| compound | symmetry | system | method | remark | ⁶⁹Ga principal hyperfine coupling constant (smallest in magnitude) [MHz] | ⁶⁹Ga principal hyperfine coupling constant (second largest in magnitude) [MHz] | gallium-69 hyperfine parameter along the principal axis of strongest coupling [MHz] |
|---|---|---|---|---|---|---|---|
| wurtzite GaN | P63mc | Cd on Ga's site next to interstitial F, charge -1, spin 1/2, about C1 symmetry, nucleus: Ga with 4 N at 1.96 to 2.02 Å and 1 F at 1.99 Å, 2.02 Å from the atom with the most spin | hybrid DFT (HSE06) | the isotropic part lacks core polarization | -59.8 | -61.1 | -65.0 |
| beta-Ga2O3 | C2/m | Be on Ga's site next to Li on Ga's site, charge -2, spin 1/2, on the Ga site with 4 O at a mean 1.84 Å and the Ga site with 6 O at a mean 2.00 Å, about C1 symmetry, nucleus: Ga with 4 O at 1.82 to 1.88 Å, 1.88 Å from the atom with the most spin | hybrid DFT (HSE06) | the isotropic part lacks core polarization | -93.3 | -97.1 | -99.5 |